Simulation summary

1. AlB3Sb2As2 (#8): DFT-r2SCAN energy of mixing from AlB3As4 and AlB3Sb4 in the Cm structure 92.56 meV/atom